the transition state of the gas-phase oxygen transfer WOF4 + CO → WF4 + CO2, singlet path; ωB97X-D3(BJ); W···O separation in the bond undergoing cleavage 1.82 angstrom; W-O Mayer bond order (breaking bond) 1.42; d(C–O) of the forming bond 1.60 angstrom; Mayer bond order of the forming C-O bond 0.51
reactant complex of the gas-phase oxygen transfer WO3 + CO → WO2 + CO2, singlet; ωB97X-D3(BJ); r(W–O) of the scissile bond 1.73 angstrom; MBO(W–O) for the bond broken during the reaction 1.98; separation of the carbon and oxygen atoms between which the reaction forms a bond 3.14 angstrom; Mayer bond order (MBO) of the C–O bond created during the reaction 0.02
gaseous WOCl3⁻, triplet, anion of: trichlorooxotungsten; ωB97X-D3(BJ); W–O interatomic distance 1.700 angstrom; shortest center-to-ligand W-Cl distance 2.351 angstrom; center-to-ligand d_max(W–Cl) 2.383 angstrom; smallest angle subtended at tungsten by two bonded chlorine atoms 95 deg; maximum Cl–W–Cl valence angle 124 deg; smallest Cl–W–O bond angle 111 deg
gas-phase reaction WCl5 + Si(OH)(OSiH3)3 → W(OSi(OSiH3)3)Cl4 + HCl, second reactant: a molecular model of a lone silanol; surface modeled: silica; ωB97X-D3(BJ); r_W–O (new bond in product 1) 1.79 angstrom; Mayer bond index for the W-O bond formed in the first product 1.28; charge on W in the first product from Hirshfeld population analysis 0.61 e; r_H–Cl (new bond in product 2) 1.28 angstrom; Mayer bond index for the H-Cl bond formed in the second product 0.99
gaseous W(O)H2, name: dihydridooxotungsten; ωB97X-D3(BJ); W–O interatomic distance 1.672 angstrom; W–H distance (center to ligand) 1.754 angstrom; angle subtended at W by two H atoms 127 deg; angle subtended at W by H and O 117 deg
gaseous WOBr⁺, triplet, cation of: bromooxotungsten; ωB97X-D3(BJ); W–O interatomic distance 1.642 angstrom; W–Br interatomic distance 2.323 angstrom; angle subtended at W by Br and O 110 deg
second activated complex formed as HF acts with H3O⁺ to break the W–O bond of WO2(OH)-OWO2OH (a cluster mimicking WO3) in aqueous solution, 3 further explicit waters, etchant at 1 mol/L, its parts already together, a path on which the metal first binds the new group; at this point: H transfer; B3LYP-D4/C-PCM; internuclear distance of the scissile W–O bond to the leaving group 1.963 angstrom; imag. freq. (abs. value) 570 cm-1
gaseous WOCl4⁻, doublet, anion of: tetrachlorooxotungsten; ωB97X-D3(BJ); W–O interatomic distance 1.672 angstrom; W–Cl distance (center to ligand) 2.355 angstrom; smallest angle subtended at tungsten by two bonded chlorine atoms 86 deg; maximum Cl–W–Cl valence angle 149 deg; angle subtended at W by Cl and O 106 deg
gaseous WOF4(NH2Me); PBE0-D3(BJ); R(W-O), central atom-ligand 1.678 angstrom; R(W-F), central atom-ligand 1.863 angstrom; R(W-N), central atom-ligand 2.404 angstrom; IAO partial charge of the central W atom 2.24 e; QTAIM charge on the central W 3.30 e
gaseous WOF2⁺, doublet, cation of: difluorooxotungsten; ωB97X-D3(BJ); W–O interatomic distance 1.646 angstrom; W–F distance (center to ligand) 1.800 angstrom; angle subtended at W by two F atoms 127 deg; angle subtended at W by F and O 111 deg
first intermediate in the aqueous cleavage of the W-O bond of WO2(OH)-OWO2OH (a cluster model of WO3) by F⁻, 3 further explicit waters, etchant at 1 mol/L, a path on which the metal first binds the new group; at this point: with the bond whole and a new group other than water on the metal; B3LYP-D4/C-PCM; internuclear distance of the scissile W–O bond to the leaving group 1.928 angstrom; W–F distance to the incoming group 1.942 angstrom; new bond–leaving group bond angle 166 deg
the first intermediate in the aqueous cleavage of the W-O bond of WO2(OH)-OWO2OH (a cluster model of WO3) by H2O2 (keeping its O-O bond), 3 further explicit waters, etchant at 1 mol/L, a path on which the metal first binds the new group; at this point: with the bond whole and a new group other than water on the metal; B3LYP-D4/C-PCM; internuclear distance of the scissile W–O bond to the leaving group 1.973 angstrom